Simulation summary

When the (001) surface of MnPd4 (I4/m) (5.9 Å film) is calculated with DFT-PBEsol (remark: not the ground state), the theoretical band gap is 0.00 eV.
We ran r²SCAN+D3(BJ) on the neutral H_i defect in La2HfO5 (#63) (supercell size: 48 atoms) and found that its net spin moment of the cell is 1 μB and its largest spin moment on one atom is 0.043 μB.
We ran N12 on a LaMn2SiN(100) slab (#63) (film 7.6 angstroms in thickness) (remark: not the ground state) and found that its density of states within about 0.2 eV of the Fermi level is 0.860 states/eV per atom, its spin polarisation near the Fermi level is -12.08 % and its largest spin moment on one atom is 2.181 μB.
When a Co5Se8(001) slab (#216) (film 9.7 angstroms in thickness) is calculated with DFT (LDA), the density of states within about 0.2 eV of the Fermi level is 0.716 states/eV per atom.
When Sn3SiO8 (Immm) is calculated with DFT-PBEsol, the mean electronic relative permittivity is 4.369 and the long-wavelength refractive index (mean over directions) is 2.090.
We ran DFT-r2SCAN on Y4CNSe2 (#10) and found that its lattice constant a is 6.434 Å, its lattice constant b is 3.722 Å and its lattice constant c is 6.854 Å.
When a (11-20) thin film of Ba4CaTe5 (slab thickness ca. 10 Å, Miller indices {110} in the underlying cubic lattice, Sr substitution at the outermost Ba positions) is calculated with HISS, the ionization potential is 5.01 eV.
When VCo3Ni3 (P63/m) is calculated with DFT-PBEsol, the transverse speed of sound in a polycrystal is 3.495 km/s and the elastic Debye temperature is 529.2 K.
We ran AM05 on a SrCaNiZn(11-20) slab (#160) (film 6.3 angstroms in thickness) and found that its surface energy is 1.04 J/m².
When the (101) surface of ThCr2Si2-type BaRh2As2 (I4/mmm) (11.5 Å film) is calculated with DFT-r2SCAN, the work function is 4.05 eV.
When a two-dimensional structure of Ge2STe (#26) (thickness 1 layer) is calculated with DFT (LDA), the ionization potential is 4.73 eV.
When the Sn_Pt defect in L1₁-ordered PtCu (Sn doping level: 6.25%) is calculated with MS-B86bl, the density of states within about 0.4 eV of the Fermi level is 0.505 states/eV per atom.
When Ca2H3F (#26) is calculated with SCAN (remark: doubtful), the hole mass (harmonic mean over directions) is 2.408 m_e.
When the neutral Vac_Ga defect (site 3 of 5) in InGa5P4As2 (#8) (supercell size: 36 atoms) is calculated with DFT (LDA), the theoretical widest gap near the Fermi level is 0.562 eV and the theoretical gap between filled and empty levels is 0.000 eV.
We ran DFT-HSE06 on a Sr5Se4Te(100) slab (#87) (film 19.9 angstroms in thickness) and found that its theoretical band gap is 2.83 eV.
We ran DFT-r2SCAN on the (100) surface of Mg2Ag2In (P4/mbm) (3.8 Å film) and found that its work function is 3.86 eV.
When a NaYTl2Cl6(11-20) slab (#148) (film 7.5 angstroms in thickness) is calculated with DFT-HSE06, the ionization potential is 7.29 eV.
We ran DFT-r2SCAN on the Nb_Cu defect in eta-Ti4Cu2O (substituted fraction x = 1/8) and found that its substitution energy is 1.17 eV.
We ran mBEEF on the neutral Vac_F defect (next to 2 Cu) in CuHgF5 (#2) (supercell size: 28 atoms, reference: pure elements) (remark: doubtful: it includes the strain energy of another functional's geometry) and found that its defect formation energy is 2.01 eV.
When the Ni_Pt defect (site 3 of 3) in Pt5Au (#123) (substituted fraction x = 1/20) is calculated with DFT-r2SCAN, the lattice constant a is 2.796 Å, the lattice constant c is 11.90 Å, the mean distance from the doped site to its 12 nearest neighbours is 2.743 Å and the change in volume per atom is -0.919 %.
When a Sc2ZrN2(11-20) slab (#166) (film 6.4 angstroms in thickness) is calculated with DFT-PBEsol, the density of states within about 0.2 eV of the Fermi level is 0.673 states/eV per atom.
We ran rSCAN on the neutral Vac_Bi defect in Zr2BiO2 (#139) (supercell size: 25 atoms) and found that its density of states within about 0.4 eV of the Fermi level is 0.391 states/eV per atom.
When Zn2Sn2PBiSb2 (#5) is calculated with DFT (LDA), the density of states within about 0.4 eV of the Fermi level is 0.079 states/eV per atom.
We ran mBEEF on a ScRu2Bi(110) slab (#225) (film 4.5 angstroms in thickness) and found that its work function is 3.59 eV.